Simulation summary

tungsten trioxide [P21/c], B at an interstitial site; DD-RSH-CAM (remark: a lower state may be missing; a less sure level; not converged with the cell's size; this method missed its lab check on levels); ZPL for capture of a valence-band hole (initial charge state +2) 2.64 eV; Franck-Condon shift dFC for capture of a hole by a center of charge +2 0.47 eV; PL peak position for radiative hole capture by the +2 charge state 2.17 eV; free-to-bound emission linewidth at 300 K (hole capture in charge state +2) 0.49 eV
adsorbed NH2NH on N/Ti-terminated TiN(100); rev-vdW-DF2; net Bader charge of the adsorbate -0.54 e; work function change upon adsorption at one adsorbate per 1.07 nm² -0.35 eV; upper end of the adsorbate's harmonic vibrational spectrum 3365 1/cm
gas-phase HCOOH fragmentation yielding HCO and OH, parent molecule: formic acid; PBE0-D3(BJ)//ωB97X-D3(BJ) (remark: not checked against measurements); bond strength (BDE, 0 K) 4.63 eV
aqueous cleavage of the Hf-O bond of Hf(OH)3-OZr(OH)3 (a cluster model of doped or mixed HfO2) by acid hydrolysis with H3O⁺, hydrolysis in 1 M etchant with 3 extra explicit solvent waters; LC-ωPBE-D3(BJ)/SMD//B3LYP-D4 (remark: this method missed its lab check; the metal has fewer neighbors than in many solids, so may react far more easily than its film; the metal may hold too few waters; ωB97M-V's barriers on metals are below measured ones; forms with a further bridge, which can be much lower, were left out); Gibbs free energy barrier at 25 °C (largest rise from the reactants or any preceding minimum) 60.2 kJ mol⁻¹; log10 of the reaction rate per bond in 1/s from the Eyring equation at 25 °C with 1 M etchant 2.2
ordered Ge0.25Si0.75 [P-4m2], Zn at an interstitial site, ordered phase of the alloy; DD-RSH-CAM (remark: a further charge may be stable; a lower state may be missing; this method missed its lab check); minimum stable charge state 0.00 e
amorphous InGaZnO4 generated with a cooling rate of 3 K/ps, O atom (bonded to 2 In and 1 Ga; 2.66 Å from the defect) at an O vacancy holding one H (charge -1; as H on metal; the missing O was bonded to 1 In and 2 Ga; nearest metals Ga at 1.6 Å, In at 1.6 Å, Ga at 2.2 Å, In at 3.1 Å and Ga at 3.6 Å); DFT (r2SCAN) (remark: such values missed their lab check; a learned potential made the glass; metals trap two of the electrons, and in HSE06 such forms are almost never as stable as charge +1); ¹⁷O quadrupole coupling C_Q (eQV_zz/h) 3.92 MHz; ηQ 0.58
TaF5 on clean C54-TiSi2(001), coverage 0.64 × 10¹⁴ cm⁻², molecular state; r2SCAN+rVV10 (remark: not checked against measurements; the thin slab distorts; counts from the monomer, though the vapour can be largely dimers; the surface is metastable, as it has a lower form; at best metastable, as a reacted form is lower in r2SCAN+rVV10); adsorption energy, defined as E(adsorbate/surface) − E(surface) − E(free adsorbate) -2.62 eV
the reaction SiF3CH3* → CH3* + SiF3* on Si-terminated CoSi2(111); harmonic transition-state theory on r2SCAN+rVV10//rev-vdW-DF2 (remark: the same calculation in rev-vdW-DF2 missed its lab check on barriers); log10 k_fwd (s⁻¹) at 200 °C -9.3; log10 k_fwd (s⁻¹) at 300 °C -5.7; log10 k_fwd (s⁻¹) at 400 °C -3.2; 300 °C reverse rate constant per site at unit coverages, log10(k/s⁻¹) -11.0; log10 of the probability of reaction per surface impingement from the gas at 300 °C -18.8
Ni_W in free-standing monolayer 2H-WSe2; rev-vdW-DF2 (remark: such values missed their lab check); trap level Et − Ev (0/+1) 0.05 eV; trap depth Ec − Et (0/+1) 1.54 eV; defect level ε(+1/0) with respect to the vacuum level -5.26 eV; trap level Et − Ev (-1/0) 0.99 eV; trap depth Ec − Et (-1/0) 0.61 eV; defect level ε(0/-1) with respect to the vacuum level -4.32 eV
bond scission of adsorbed SiH2Br that gives SiHBr* and H* on molybdenum (321); r2SCAN+rVV10//rev-vdW-DF2 (remark: the same calculation in rev-vdW-DF2 missed its lab check; the saddle has no imaginary mode on a rigid slab); forward activation barrier from the adsorbed reactant 0.00 eV
gas-phase NiBr(NH2) fragmentation yielding NiBr and NH2; PBE0-D3(BJ)//ωB97X-D3(BJ) (remark: not checked against measurements); bond strength (BDE, 0 K) 3.07 eV
SrRh2Ge2 [I4/mmm], at the r2SCAN equilibrium geometry; r2SCAN + Boltzmann transport with a constant mean free path (remark: not checked against measurements); orbital MR (B ⊥ I, Bλ = 100 T nm, three-axis average) 0.67 %; orbital MR (B ⊥ I, Bλ = 1000 T nm, three-axis average) 18 %; orbital LMR at B × MFP = 100 T nm (mean of three axes) 0.14 %; orbital LMR at B × MFP = 1000 T nm (mean of three axes) 3.8 %